DFT results

Crystal, Space group, System, Theory, Remark, Result
"silicon-doped HfO2, antipolar orthorhombic phase (Pbca), dopant concentration 9.38% of cation sites", -, "no applied stress, one SQS realization with cell contents Hf29Si3O64", DFT-r2SCAN, not checked against measurements, minimum pseudocubic lattice parameter 4.980 Å; intermediate axis length of the pseudocubic unit cell 5.055 Å; long-axis lattice parameter of the pseudocubic cell 5.183 Å
gaseous AlClBr, -, name: bromochloroaluminium, B2GP-PLYP-D3(BJ)//ωB97X-D3(BJ), not checked against measurements, ionization energy without geometry relaxation 8.63 eV; EA_v 1.80 eV; adiabatic electron affinity EA_ad 2.33 eV; VDE of the anion 2.84 eV
"hydroxylated monoclinic ZrO2(-111), with 4.5 bridging OH per nm²", -, "reaction O-H* + HfCl4 → O-HfCl3* + HCl at a full inhibitor layer of aniline (bound by aniline + OH* → C6H6N* + H2O; 2.3 per nm²), 1.33 nm² cell, gas at 10 Pa", transition-state theory on rev-vdW-DF2//r²SCAN+rVV10, not checked against measurements; an unconfirmed saddle; with estimated vibrations, log10 of the reactive sticking coefficient at 250 °C 0.0
aqueous-phase scission of the aluminum–oxygen bond in Al(OH)2(H2O)-OAl(OH)2(H2O) (a molecular model for Al2O3) by HCl, -, "explicit solvation by 3 extra waters, 1 molar etchant in preassociated form, bond from metal to entering group formed first", ωB97M-V/C-PCM//B3LYP-D4, "this method missed its lab check; the metal has fewer neighbors than in many solids, so may react far more easily than its film; the metal may hold too few waters; ωB97M-V's barriers on metals are below measured ones; forms with a further bridge, which can be much lower, were left out", "overall free-energy barrier ΔG‡ (25 °C, largest climb from the reactants or any earlier minimum) 60.2 kJ/mol; log10(k_Eyring/s⁻¹) per bond at 25 °C with 1 mol/L pre-associated etchant 2.2"
3C-SiC, "F-43m, No. 216", "substitutional nickel on the carbon site, 1×10²⁰ cm⁻³ defects in the +2 charge state, Ni displaced on relaxation into an interstitial–vacancy-like pair, without phonon–carrier scattering", HSE06 (partly with r²SCAN force constants) + T-matrix and Boltzmann transport, "the same calculation in r2SCAN missed its lab check on dopants that give free carriers; the defect's scattering is probably a little low; from a small supercell, whose images affect the defect strongly", mean phonon scattering rate at 2 THz due solely to defect-induced IFC changes 0.56 ns⁻¹; mean phonon scattering rate at 3 THz due solely to defect-induced IFC changes 4.6 ns⁻¹; mean phonon scattering rate at 4 THz due solely to defect-induced IFC changes 43 ns⁻¹; mean phonon scattering rate at 6 THz due solely to defect-induced IFC changes 94 ns⁻¹; mean phonon scattering rate at 8 THz due solely to defect-induced IFC changes 160 ns⁻¹; mean phonon scattering rate at 12 THz due solely to defect-induced IFC changes 130 ns⁻¹
"1,2,4-triazole adsorbed on bare Ru(0001)", -, "molecular adsorption, coverage 0.99 nm⁻²", vdW-DF2, -, minimum N-Ru distance between adsorbate N and surface Ru 2.23 Å
interstitial H in amorphous In-Ga-Zn oxide (In:Ga:Zn = 1:1:2), -, 162-atom sample no. 7, DFT-r2SCAN, a learned potential made the glass; not checked against measurements, "all-O-site mean energy relative to the global minimum found, q = +1 0.85 eV; site-to-site energy standard deviation over all O sites, charge +1 0.38 eV"
bare Cu(111), -, "reaction C6H9* + H2 → hexyne + H* at a full inhibitor layer of 3-hexyne (bound by hexyne → C6H9* + ½ H2; 2.7 per nm²), 1.48 nm² cell, gas at 10 Pa", transition-state theory on rev-vdW-DF2//r²SCAN+rVV10, r2SCAN+rVV10 missed its lab check on layers' densities and losses; a higher saddle may lie on the way; the loss may only thin the layer, "lg(r_net / s⁻¹) per site, competing pathways excluded, T = 150 °C -5.0; lg(r_net / s⁻¹) per site, competing pathways excluded, T = 250 °C -3.5; lg(r_net / s⁻¹) per site, competing pathways excluded, T = 350 °C -2.4; lg(r_net / s⁻¹) per site, competing pathways excluded, T = 450 °C -1.6"
the first intermediate in the aqueous cleavage of the Si-Si bond of Si(SiH3)2(OH)-SiH3 (a cluster model of silicon) by water (helped by NH3), -, "3 further explicit waters, etchant at 1 mol/L, associative path; at this point: adduct", B3LYP-D4/C-PCM, -, d(Si–Si) for the bond to the leaving group 2.352 Å
"InGaZnO4 (amorphous, low density, 4.75 g/cm³)", -, "Ga atom (with a share of the trapped electrons; neighbours O at 1.77, 1.89, 1.90 and 1.92 Å; nearest metal Ga at 2.70 Å; 2.16 Å from the defect) at an O vacancy (charge 0; the missing O was bonded to 1 In, 2 Ga and 1 Zn; nearest metals Ga at 1.6 Å, In at 2.1 Å, Ga at 2.2 Å, Zn at 2.5 Å and Ga at 2.9 Å)", DFT-r2SCAN, such values missed their lab check; a learned potential made the glass, ⁷¹Ga quadrupole coupling constant (C_Q) -25.0 MHz; electric field gradient asymmetry parameter 0.72
amorphous Ga-Zn oxide (Ga:Zn = 2:1), -, "Ga atom (bonded to 4 O; 3.96 Å from the defect) at interstitial H (charge +1; as a hydroxyl; nearest metals Ga at 2.4 Å, Zn at 2.5 Å, Ga at 2.7 Å, Ga at 2.8 Å and Zn at 2.8 Å)", LAK on r²SCAN geometries, such values missed their lab check; a learned potential made the glass, ⁷¹Ga quadrupole coupling constant (C_Q) -8.4 MHz
CCCC/Ir(211) adsorption system, -, -, rev-vdW-DF2, this method missed its lab check, ΔEf [CH4(g)/H2(g) reference] 5.88 eV
a-Si3N4 surface bearing 4.3 NH2 groups and 4.3 NH groups per nm², -, "reaction N-H* + AsH3 → N-AsH2* + H2, surface cell area 1.16 nm², p = 10 Pa", transition-state theory on r²SCAN+rVV10, this method missed its lab check on sticking probabilities; its edge-sharing tetrahedra may be unusually reactive; one patch of a glass that a learned potential made; the saddle covers only part of the step; the slab has a lower form, "lg(r_net / s⁻¹) per site, competing pathways excluded, T = 150 °C -23.2; lg(r_net / s⁻¹) per site, competing pathways excluded, T = 250 °C -18.7; lg(r_net / s⁻¹) per site, competing pathways excluded, T = 350 °C -15.6; lg(r_net / s⁻¹) per site, competing pathways excluded, T = 450 °C -13.4"
amorphous Al2O3 with 7.2 OH per nm², -, "reaction phenol → OPh* + H* (by O-H scission), 1.11 nm² cell", HSE06-D3(BJ)//r²SCAN+rVV10, r2SCAN+rVV10 missed its lab check on barriers; a lower path may exist; includes a surface proton's move; one patch of a glass that a learned potential made; the slab has a lower form, transition-state energy relative to the adsorbed state 0.91 eV
HfO2 (Pca2₁) doped with Ce at 6.25% of the cation sublattice, -, "(111) thin film, in-plane biaxial strain +2%, one Hf30Ce2O64 quasirandom supercell, homogeneous ferroelectric switching along the polar/spacer layer-exchange path", DFT (LDA), not checked against measurements, "reaction energy of polarization switching, E_final − E_initial, without dopant rearrangement 0.0 meV per formula unit; Psp (half the switching charge along c) 49.6 μC/cm²"
β-Ga2O3, -, "carbon interstitial, M_tot = 1 μ_B at q = +3, M_tot = 0 μ_B at q = +2, metastable state at q = +3", DD-r²SCAN, "one charge is never the lowest (negative U); other motions may carry the capture; one vibration describes it poorly; such barriers missed their lab check, and real ones can be far lower", Marcus barrier for conduction-band electron capture by the +3 charge state 0.34 eV
TiCl3(NCO) → TiCl3 + NCO (gas phase), -, -, ωB97M-V//ωB97X-D3(BJ), not checked against measurements, "bond strength (BDE, 0 K) 3.75 eV"
LiIrGa2, Fm-3m, -, DFT-r2SCAN, not checked against measurements, ρ₀λ product (constant mean free path approximation) 8.28 ×10⁻¹⁶ Ω m²
gaseous GaMe(NHMe)⁻, -, anion of: methyl(methylamido)gallium, ωB97M-V//ωB97X-D3(BJ), -, GS spin multiplicity 1
the gas-phase ion-pair formation e⁻ + SnCl2(OH) → SnCl(OH)⁺ + Cl⁻ + e⁻, -, -, ωB97M-V//ωB97X-D3(BJ), not checked against measurements, "Eth (thermochemical, 0 K) 7.96 eV"
N dangling bond (back-bonded to two Si atoms) with added H near the Si3N4/Si(001) interface, -, "0.7 Å deep in Si, measured from interface 1", HISS, one site in one model; a lower structure may be missing; includes a wider rearrangement of the stack; the same calculation in HSE06 missed its lab check, +2/0 CTL with respect to the VBM of Si 0.24 eV
cation-codoped polar orthorhombic Hf0.5Zr0.5O2 containing Sc (3.12% of cation sites) and Ta (3.12% of cation sites), -, "unstressed, one Hf15Zr15ScTaO64 special quasi-random structure, single-domain, long axis labelled 1, positive 3 along the polarization relative to the fluorite parent phase", DFT (LDA), not checked against measurements, "d33 -2.9 pm/V; d31 -1.3 pm/V; d32 -2.2 pm/V; d15 -1.9 pm/V; d24 8.1 pm/V; d33,f of a substrate-clamped film along the c axis -4.13 pm/V"
"bismuth-doped ZrO2 in the polar Pca2_1 phase, Bi on 12.5% of cation sites with compensating V_O on 3.12% of O sites", -, "zero stress, single Zr28Bi4O62 SQS, homogeneous polarization switching via Pbcm, O ions crossing the cation planes", r²SCAN+rVV10, -, transition-state cell volume normalized per cation site 34.05 Å3; theoretical band gap (at the transition state) 2.71 eV
wurtzite AlN with In on 8.33% of the cation sites, -, "(0001) film at +1% biaxial strain, one quasi-random Al44In4N48 cell", DFT-r2SCAN, the same calculation in r2SCAN+rVV10 missed its lab check, k_t² 7.7 %